Simulation summary

## In₂Pd₇Sr₃ (R3̄m)
DFT (r2SCAN) results
n(Pd 4d) per atom summed over filled states: 9.5
mean energy of the filled palladium 4d states measured from the Fermi level: -2.76 eV
n(In 5s) per atom summed over filled states: 1.2
mean energy of the filled indium 5s states measured from the Fermi level: -6.02 eV
n(In 5p) per atom summed over filled states: 2.2
mean energy of the filled indium 5p states measured from the Fermi level: -3.21 eV

## Bi₂Pd₅Se₂ (C2/m)
DFT (r2SCAN) results
n(Se 4p) per atom summed over filled states: 4.4
mean energy of the filled selenium 4p states measured from the Fermi level: -3.80 eV

## Zn₄Pt₃MgSr₂ (P4̄m2)
DFT (r2SCAN) results
n(Pt 5d) per atom summed over filled states: 9.5
mean energy of the filled platinum 5d states measured from the Fermi level: -3.09 eV
n(Zn 3d) per atom summed over filled states: 10
mean energy of the filled zinc 3d states measured from the Fermi level: -7.38 eV

## In₂PtPd (Fm3̄m)
DFT (r2SCAN) results
n(Pd 4d) per atom summed over filled states: 9.4
mean energy of the filled palladium 4d states measured from the Fermi level: -3.25 eV
n(Pt 5d) per atom summed over filled states: 9.1
mean energy of the filled platinum 5d states measured from the Fermi level: -3.53 eV
n(In 5s) per atom summed over filled states: 1.0
mean energy of the filled indium 5s states measured from the Fermi level: -7.02 eV